{"formula": "TiNb3Ga2", "sg": "Cmmm", "xc": "DFT (r2SCAN)", "volume-normalized absorption cross section of a small nanosphere in water (400–700 nm) [μm²/μm³]": 12, "volume-normalized absorption cross section of a small nanosphere in water (700–1350 nm) [μm²/μm³]": 4.3}
{"formula": "La2NiGa3", "sg": "Cm", "xc": "DFT (r2SCAN)", "volume-normalized absorption cross section of a small nanosphere in water (400–700 nm) [μm²/μm³]": 13, "volume-normalized absorption cross section of a small nanosphere in water (700–1350 nm) [μm²/μm³]": 4.8}
{"formula": "Cu4LaAs3", "sg": "P4/mmm", "xc": "DFT (r2SCAN)", "volume-normalized absorption cross section of a small nanosphere in water (400–700 nm) [μm²/μm³]": 19, "volume-normalized absorption cross section of a small nanosphere in water (700–1350 nm) [μm²/μm³]": 7.6}
{"formula": "Ni3Y3Ge", "sg": "C2/m", "xc": "DFT (r2SCAN)", "volume-normalized absorption cross section of a small nanosphere in water (400–700 nm) [μm²/μm³]": 20, "volume-normalized absorption cross section of a small nanosphere in water (700–1350 nm) [μm²/μm³]": 5.2}
{"formula": "Sc8Y", "sg": "I4/mmm", "xc": "DFT (r2SCAN)", "volume-normalized absorption cross section of a small nanosphere in water (400–700 nm) [μm²/μm³]": 23, "volume-normalized absorption cross section of a small nanosphere in water (700–1350 nm) [μm²/μm³]": 7.3}
{"formula": "Rh5Y4Sr", "sg": "P4/mmm", "xc": "DFT (r2SCAN)", "volume-normalized absorption cross section of a small nanosphere in water (400–700 nm) [μm²/μm³]": 25, "volume-normalized absorption cross section of a small nanosphere in water (700–1350 nm) [μm²/μm³]": 6.4}
{"formula": "Ga5In2Mg5", "sg": "C2/m", "xc": "DFT (r2SCAN)", "volume-normalized absorption cross section of a small nanosphere in water (400–700 nm) [μm²/μm³]": 5.4, "volume-normalized absorption cross section of a small nanosphere in water (700–1350 nm) [μm²/μm³]": 1.7}
{"formula": "InAg2PtSc4", "sg": "R-3m", "xc": "DFT (r2SCAN)", "volume-normalized absorption cross section of a small nanosphere in water (400–700 nm) [μm²/μm³]": 22, "volume-normalized absorption cross section of a small nanosphere in water (700–1350 nm) [μm²/μm³]": 8.8}